Computed values

the reaction ZrBr* → Zr* + Br* on Al-terminated D023-ZrAl₃(110) was studied in rev-vdW-DF2, where its breaking Zr-Br bond distance at the TS equals 3.70 Å, its transition-state imaginary-mode wavenumber with immobile slab atoms, sign dropped equals 42 cm⁻¹, its net charge on the adsorbate at the saddle point (Bader partitioning) equals -0.11 e and its zero-point vibrational energy correction to the forward reaction barrier equals -0.01 eV.